[transition-state theory on r2SCAN+rVV10] clean Cu(111) surface, isopropoxodimethylaluminium adsorbed on a full inhibitor layer of acetylacetone (enol) (bound by Hacac → C5H7O2* + ½ H2; 2.7 per nm²), 1.48 nm² supercell (remark: not checked against measurements; the inhibitors move aside, over an unknown barrier; with estimated vibrations): Arrhenius activation energy Ea,des for desorption of the intact molecule, T = 250 °C = 1.34 eV, base-10 logarithm of the Arrhenius A factor for non-dissociative desorption in s⁻¹ at 250 °C = 18.6, decadic logarithm of the molecular desorption rate constant in s⁻¹ at 150 °C = 2.5, decadic logarithm of the molecular desorption rate constant in s⁻¹ at 250 °C = 5.6, decadic logarithm of the molecular desorption rate constant in s⁻¹ at 350 °C = 7.7
[transition-state theory on rev-vdW-DF2//r2SCAN+rVV10] bare Ru(0001), tetrakis(dimethylamido)hafnium adsorbed on a full inhibitor layer of trimethoxy(propyl)silane (bound by Si(nPr)(OMe)3 → SiC6H15O3* + ½ H2; 1.9 per nm²), less one molecule per cell,, 1.57 nm² cell (remark: not checked against measurements; with estimated vibrations): Arrhenius activation energy Ea,des for desorption of the intact molecule, T = 250 °C = 1.50 eV, decadic logarithm of the molecular desorption rate constant in s⁻¹ at 150 °C = 5.6, decadic logarithm of the molecular desorption rate constant in s⁻¹ at 250 °C = 9.1, decadic logarithm of the molecular desorption rate constant in s⁻¹ at 350 °C = 11.4
[transition-state theory on optB88-vdW//r2SCAN+rVV10] amorphous SiO2 with 4.1 OH per nm², tricarbonyl(trimethylenemethane)ruthenium adsorbed on a full inhibitor layer of CF3COOH (bound by CF3COOH + OH* → C2O2F3* + H2O; 3.4 per nm²), 1.45 nm² cell (remark: not checked against measurements; one patch of a glass that a learned potential made; the slab has a lower form; with estimated vibrations): Arrhenius activation energy Ea,des for desorption of the intact molecule, T = 250 °C = 0.66 eV, decadic logarithm of the molecular desorption rate constant in s⁻¹ at 150 °C = 9.7, decadic logarithm of the molecular desorption rate constant in s⁻¹ at 250 °C = 11.2, decadic logarithm of the molecular desorption rate constant in s⁻¹ at 350 °C = 12.2
[transition-state theory on r2SCAN+rVV10] amorphous HfO2 with 6.7 OH per nm², trimethoxy(phenyl)silane adsorbed, 1.19 nm² cell (remark: not checked against measurements; includes a surface proton's move; one patch of a glass that a learned potential made): Arrhenius activation energy Ea,des for desorption of the intact molecule, T = 250 °C = 1.61 eV, base-10 logarithm of the Arrhenius A factor for non-dissociative desorption in s⁻¹ at 250 °C = 21.7, decadic logarithm of the molecular desorption rate constant in s⁻¹ at 150 °C = 2.5, decadic logarithm of the molecular desorption rate constant in s⁻¹ at 250 °C = 6.2, decadic logarithm of the molecular desorption rate constant in s⁻¹ at 350 °C = 8.7, decadic logarithm of the molecular desorption rate constant in s⁻¹ at 450 °C = 10.4
[transition-state theory on ωB97M-V//r2SCAN+rVV10] OH/NH-covered β-Si3N4(0001), with 6.0 OH nm⁻² and 6.0 NH nm⁻², butanal adsorbed, 1.50 nm² supercell (remark: not checked against measurements; the slab has a lower form): Arrhenius activation energy Ea,des for desorption of the intact molecule, T = 250 °C = 0.68 eV, decadic logarithm of the molecular desorption rate constant in s⁻¹ at 150 °C = 8.7, decadic logarithm of the molecular desorption rate constant in s⁻¹ at 250 °C = 10.2, decadic logarithm of the molecular desorption rate constant in s⁻¹ at 350 °C = 11.2, decadic logarithm of the molecular desorption rate constant in s⁻¹ at 450 °C = 12.0
[transition-state theory on rev-vdW-DF2//r2SCAN+rVV10] clean W(110) surface, AlCl3 adsorbed on a full inhibitor layer of aniline (bound by aniline → C6H6N* + ½ H2; 2.0 per nm²), 1.48 nm² supercell (remark: not checked against measurements; with estimated vibrations): Arrhenius activation energy Ea,des for desorption of the intact molecule, T = 250 °C = 2.41 eV, decadic logarithm of the molecular desorption rate constant in s⁻¹ at 150 °C = -12.0, decadic logarithm of the molecular desorption rate constant in s⁻¹ at 250 °C = -6.5, decadic logarithm of the molecular desorption rate constant in s⁻¹ at 350 °C = -2.8
[transition-state theory on r2SCAN+rVV10] clean Mo(110) surface, tetrakis(dimethylamido)molybdenum adsorbed on a full inhibitor layer of acetylacetone (enol) (bound by Hacac → C5H7O2* + ½ H2; 3.3 per nm²), less one molecule per cell,, 1.54 nm² supercell (remark: not checked against measurements; with estimated vibrations): Arrhenius activation energy Ea,des for desorption of the intact molecule, T = 250 °C = 0.81 eV, base-10 logarithm of the Arrhenius A factor for non-dissociative desorption in s⁻¹ at 250 °C = 18.6, decadic logarithm of the molecular desorption rate constant in s⁻¹ at 150 °C = 9.0, decadic logarithm of the molecular desorption rate constant in s⁻¹ at 250 °C = 10.9, decadic logarithm of the molecular desorption rate constant in s⁻¹ at 350 °C = 12.1
[transition-state theory on rev-vdW-DF2//r2SCAN+rVV10] hydroxylated monoclinic ZrO2(-111) facet bearing 4.5 bridging OH groups per square nanometer, tetrakis(tert-butoxo)hafnium adsorbed, 1.33 nm² supercell (remark: not checked against measurements; includes a rearrangement of the surface): Arrhenius activation energy Ea,des for desorption of the intact molecule, T = 250 °C = 1.89 eV, decadic logarithm of the molecular desorption rate constant in s⁻¹ at 150 °C = 2.1, decadic logarithm of the molecular desorption rate constant in s⁻¹ at 250 °C = 6.4, decadic logarithm of the molecular desorption rate constant in s⁻¹ at 350 °C = 9.3, decadic logarithm of the molecular desorption rate constant in s⁻¹ at 450 °C = 11.4
[transition-state theory on r2SCAN+rVV10] clean TiN (100) facet, tricarbonyl(trimethylenemethane)ruthenium adsorbed on a full inhibitor layer of butyltrihydroxysilane (bound by Si(nBu)(OH)3 → SiC4H11O3* + ½ H2; 5.6 per nm²), less one molecule per cell,, 1.78 nm² supercell (remark: not checked against measurements; with estimated vibrations): Arrhenius activation energy Ea,des for desorption of the intact molecule, T = 250 °C = 0.55 eV, base-10 logarithm of the Arrhenius A factor for non-dissociative desorption in s⁻¹ at 250 °C = 17.6, decadic logarithm of the molecular desorption rate constant in s⁻¹ at 150 °C = 11.0, decadic logarithm of the molecular desorption rate constant in s⁻¹ at 250 °C = 12.3, decadic logarithm of the molecular desorption rate constant in s⁻¹ at 350 °C = 13.1
[transition-state theory on ωB97M-V//r2SCAN+rVV10] amorphous Al2O3 with 7.2 OH per nm², Mo(CO)6 adsorbed on a full inhibitor layer of CF3COOH (bound by CF3COOH + OH* → C2O2F3* + H2O; 3.6 per nm²), less one molecule per cell,, 1.11 nm² cell (remark: not checked against measurements; one patch of a glass that a learned potential made; the slab has a lower form; with estimated vibrations): Arrhenius activation energy Ea,des for desorption of the intact molecule, T = 250 °C = 1.07 eV, decadic logarithm of the molecular desorption rate constant in s⁻¹ at 150 °C = 4.0, decadic logarithm of the molecular desorption rate constant in s⁻¹ at 250 °C = 6.4, decadic logarithm of the molecular desorption rate constant in s⁻¹ at 350 °C = 8.1